Simulation summary

Calculations on Bi$_{2}$MgSnO$_{6}$ [R3] with r²SCAN+rVV10 yield a theoretical density of 8.32 g cm⁻³, an E$_{compound}$ − E$_{competing}$ phases of 26 meV/atom and a cohesion energy of 4.58 eV atom⁻¹.

Calculations on Mg4V2O9 [P-3c1] with r²SCAN+U yield a magnetization M of 0.0 μ_B/atom.

Calculations on La2Ga2Ge [Cmcm] with r2SCAN yield an atomic volume of 25 Å³ per atom.

Calculations on the (110) surface plane of trititanium pentoxide [C2/m] with r2SCAN yield a surface energy of 1.0 J/m².

With r²SCAN+rVV10, we obtain for the (112) surface plane of CuAu-type NbIr an E$_{vac}$ − E$_{F}$ of 4.0 eV.

Calculations on Pb$_{3}$(BO$_{3}$)$_{2}$ [C2/m] with HSE06 yield a calculated band gap of 3.8 eV.

Calculations on the (101) surface plane of La$_{3}$Zn$_{4}$Ga$_{4}$ [Immm] with r2SCAN yield an E$_{vac}$ − E$_{F}$ of 2.9 eV.

With derived from HSE06, and from the study of doping limits (r²SCAN, against HSE06's band edges), we obtain for Ga2SbP [I-42d] a width of the Fermi-level window between the doping limits of 2.26 eV.